When AsISe (P2_1/m, No. 11) is calculated with rVV10, the CBM effective mass is 0.18 m₀.
When ordered Mg0.25Cd0.25Zn0.5S0.75Se0.25 (Cm, No. 8) is calculated with revTPSS, the CBM effective mass is 0.17 m₀.
We ran LDA on NaO2Ta (P6_3/mmc, No. 194) and found that its CBM effective mass is 1.31 m₀.
We ran r2SCAN on Cu2MgSSe3Si (Cm, No. 8) and found that its CBM effective mass is 0.19 m₀.
We ran PBEsol on ordered Ga0.75Al0.25As0.25Sb0.5P0.25 (Pm, No. 6) (remark: doubtful: the gap is so narrow that the bands may be inverted) and found that its CBM effective mass is 0.05 m₀.
When ORa2Rb2S2 (Cm, No. 8) is calculated with r2SCAN+D4, the CBM effective mass is 0.43 m₀.
When BiIn3O16Ta4 (P1, No. 1) is calculated with PBEsol, the CBM effective mass is 1.33 m₀.
We ran PBEsol on AlCu2O4Sc (R-3m, No. 166) (SL with (m, n) = (1, 1)) and found that its CBM effective mass is 0.60 m₀.